Computed values

PBEsol gives the Hf₄In₂BN(101̄0) surface (P3̄m1, No. 164) (14.4 Å film) a work function φ of 3.79 eV.
N12 gives the (110) surface of RuFeP4 (P2/m) (12.2 Å film) a work function φ of 4.71 eV.
r2SCAN predicts that the HfCoSi₂(001) surface (Cmcm, No. 63) (7.8 Å film) has a work function φ of 4.37 eV.
r2SCAN predicts that a (100) film of MoFePtNi (about 7 Å thick, with Ru for the outermost Fe) (remark: doubtful) has a work function φ of 4.79 eV.
mBEEF gives the Sc₃S₂(0001) surface (R3̄c, No. 167) (5.8 Å film) a work function φ of 4.42 eV.
SCAN+rVV10 predicts that the Y₂PdAuAl₄(010) surface (Amm2, No. 38) (4.3 Å film) has a work function φ of 4.10 eV.
r²SCAN+SOC predicts that the Ir₂Si(311) surface (Fm3̄m, No. 225) (11.8 Å film) has a work function φ of 4.87 eV.
PBEsol predicts that the (100) surface of Pd2Te2SeS (P21) (18.3 Å film) has a work function φ of 4.82 eV.
r2SCAN predicts that a nanosheet of Zr₆S₃Se₈Cl (close pair) (remark: doubtful) has a work function φ of 4.97 eV.
r2SCAN gives the Au₂AgZn(112̄0) surface (R3̄m, No. 166) (4.3 Å film) a work function φ of 4.49 eV.
HSE06 predicts that the BaAg₂Ge₂(100) surface (I4/mmm, No. 139) (4.6 Å film) has a work function φ of 3.32 eV.
PBEsol gives the Hf₂Si(100) surface (I4/mcm, No. 140) (13.0 Å film) a work function φ of 3.03 eV.